When Pd(111)/Sn-ended CaSnO₃(010) is calculated with r2SCAN+rVV10, the spacing is 1.97 Å.